Computed values

Task: estimate the DFT (r2SCAN) result for a (001)-oriented surface of LiRh2O4 in P2/m.
Answer: E_vac − EF 4.10 eV

Q: What does DFT (r2SCAN) give for ReCo3Ge5Te3 in Pc?
A: The average volume per atom is 18.5 Å^3/atom.

Task: estimate the RPBE result for a (001)-oriented surface of CuAu4Be in P4/mmm.
Answer: ΔE_ads(COOH) at the RPBE level 0.32 eV, ΔE_ads(HCOO) at the RPBE level 0.17 eV and E_ads(COOH) − E_ads(HCOO) (RPBE) 0.15 eV

Task: estimate the DFT (r2SCAN) result for the (010) surface of V2W in Cmme.
Answer: E_vac − EF 4.96 eV

Task: estimate the hybrid DFT (HSE06) result for Ge3I4Br2 in Fdd2.
Answer: calculated energy gap 2.70 eV

Task: estimate the hybrid DFT (HSE06) result for CuMgBeAlS4 in P2_1.
Answer: calculated minimum direct band gap 3.61 eV

Q: What does DFT (r2SCAN) give for Sc3Hf2N in P6_3/mmc?
A: The ρ_calc is 7.02 g/cm3, the energy above the convex hull of competing phases is 107 meV/atom, the E_coh is 5.56 eV atom⁻¹ and the electronic DOS g(EF) is 0.69 per eV per atom.

Q: What does DFT (r2SCAN) give for a (01-11)-oriented surface of ZnHfN2 in P3m1?
A: The surface energy γ is 1.49 J m-2.

Q: What does a learned potential give for K3GaCrN4 in Pnna (pair: Cr Ga)?
A: The lowest two-atom swap energy from a machine-learned potential (MLIP-relaxed cells, no DFT relaxation) is 0.88 eV and the machine-learned potential energy difference, lowest competing ordering minus the given structure, in cells relaxed by that potential and not by DFT (smallest cells, or any size if clearly below that structure) is 5 meV/atom.

Task: estimate the DFT (r2SCAN) result for MgRhIn2 in Cmcm.
Answer: shear modulus μ 22 GPa and modulus of elasticity in tension 60 GPa

Task: estimate the DFT (r2SCAN) result for a (111)-oriented surface of TiV4MnRu2 in P4/mmm.
Answer: surface energy γ 2.82 J m-2

Q: What does r2SCANh give for Ba2PdSe in R-3m?
A: The calculated minimum direct band gap is 1.44 eV, the calculated E_gap with SO coupling is 1.43 eV, the ρ_calc is 5.33 g/cm3 and the energy above the convex hull of competing phases is 92 meV/atom.

Task: estimate the hybrid DFT (HSE06) result for K2Ti2O3Se2 in C2/m.
Answer: E_form -2.23 eV atom⁻¹

Task: estimate the G₀W₀@r2SCAN result for Li2Mo3S4 in P1 (start: r²SCAN).
Answer: smallest vertical quasi-particle gap at the G₀W₀ level with an r²SCAN reference 2.13 eV and smallest vertical gap minus band gap by single-shot GW on r2SCAN orbitals 0.10 eV

Task: estimate the r2SCAN+rVV10 result for CdAlSbSe in R3m.
Answer: total magnetic moment per atom 0.00 μB per atom

Q: What does DFT (r2SCAN) give for BaHf6N9 in P-1?
A: The shear modulus μ is 57 GPa and the modulus of elasticity in tension is 146 GPa.

Task: estimate the DFT (r2SCAN) result for Hf29TiO32N18 in Cm.
Answer: average volume per atom 13.8 Å^3/atom

Task: estimate the DFT (r2SCAN) result for a (001)-oriented surface of CoAl3 in C2/m (spin-paired calculation).
Answer: E_vac − EF 4.18 eV

Q: What does DFT (r2SCAN) give for Ba3Sc2Cr2As2O5 in I4/mmm?
A: The average volume per atom is 17.9 Å^3/atom.

Q: What does DFT (r2SCAN) give for the (10-16) surface of HfTiN2 in P63/mmc?
A: The surface energy γ is 2.07 J m-2.

Q: What does DFT-PBEsol give for Sc3Rh4Hg2H in I4/mmm?
A: The average volume per atom is 15.5 Å^3/atom.

Q: What does the study of adsorption in the RPA (on RPBE's orbitals and structures) give for a (010)-oriented surface of Ni2PtSi6 in C2/c (sites: 2)?
A: The E(top) − E(best other site) for H in the RPA is 0.14 eV.

Task: estimate the DFT (r2SCAN) result for the (001) surface of CaPd9Hg2 in I4/mmm.
Answer: surface energy γ 1.38 J m-2

Q: What does r2SCAN+rVV10 give for Sc4TeSe5 in Fdd2?
A: The shear modulus μ is 35 GPa and the modulus of elasticity in tension is 85 GPa.

Q: What does r2SCAN+U give for Li4MoO5 in C2/c?
A: The E_form is -2.26 eV atom⁻¹.

Q: What does hybrid DFT (HSE06) give for MgBe2SeS2 in Imm2?
A: The calculated energy gap is 3.09 eV.

Task: estimate the DFT-PBEsol result for RuIr2Al2Si in P4mm.
Answer: shear modulus μ 88 GPa and modulus of elasticity in tension 237 GPa

Q: What does r2SCAN+rVV10 give for Zn15PtTe16 in I-42m?
A: The shear modulus μ is 23 GPa and the modulus of elasticity in tension is 60 GPa.

Task: estimate the DFT (r2SCAN) result for Mo2Ga3 in P4/m.
Answer: shear modulus μ 74 GPa and modulus of elasticity in tension 194 GPa

Q: What does DFT (LDA) give for a (110)-oriented surface of GaTh2N2 in P4/nmm?
A: The surface energy γ is 1.22 J m-2.

Task: estimate the the study of a defect (r2SCAN, against HSE06's band edges) result for Na on Ca's site in Ba4Sr4Ca4H5F19 in P3m1.
Answer: impurity formation energy for a Fermi level at the center of the band gap 1.23 eV

Task: estimate the DFT (r2SCAN) result for CaY12Zr2TcO24 in R-3.
Answer: E_form -3.62 eV atom⁻¹